Simulation summary

Calculations on the (110) surface of AgSnCrSe3 [#63] (t_film = 10.8 Å) with DFT-HSE06 yield a magnetic moment per atom of 0.50 μB per atom.
With DFT-HSE06, we obtain for the (001) surface of MnNi5Zn6 [#71] (t_film = 11.3 Å) a magnetic moment per atom of 0.32 μB per atom.
With optPBE-vdW, we obtain for Na2OsRuF12 [#5] a magnetic moment per atom of 0.38 μB per atom.
With DFT-r2SCAN, we obtain for the (001) surface of Cs2PuO2Cl4 [#12] (t_film = 17.7 Å) a magnetic moment per atom of 0.22 μB per atom.